Calculated properties

crystal & symmetry & system & functional & remark & result \\
\hline
rhombohedral Ga$_{5}$N$_{2}$Sb$_{3}$ & R3m & - & GGA-PBEsol & - & energy of formation 0.18 eV/atom \\
SnPb2CGe2 & I-4m2 & - & HSE & without LO-TO splitting & top optical phonon 434 cm-1 \\
C6Br4O6Ru2 & C2/m & at 0.5 GPa & rVV10 & - & lowest optical phonon at the zone centre (negative if imaginary) 31.26 cm⁻¹ \\
TiV2CN2 & P3m1 & on the lattice of TiW2CN2 & PET-OMat-S (machine-learned potential) & - & lowest optical phonon at the zone centre (negative if imaginary) 129.2 cm⁻¹ \\
rhombohedral Ag$_{2}$Ni$_{3}$In & R$\bar{3}$m & - & PET-OMat-S (machine-learned potential) & without LO-TO splitting & top optical phonon 316 cm-1 \\
monoclinic InGa$_{3}$N$_{4}$ & Pm & - & GGA-PBEsol & - & highest zone-centre vibration of the computed cell 686.0 cm⁻¹ \\
cubic Sr$_{2}$FeNbO$_{6}$ & Fm$\bar{3}$m & - & HSE & not the ground state & energy of formation -2.74 eV/atom \\
orthorhombic Mn$_{5}$As & Cmmm & on the lattice of Co5As & MACE-MPA-0 (machine-learned potential) & - & lowest optical phonon at the zone centre (negative if imaginary) 100.7 cm⁻¹ \\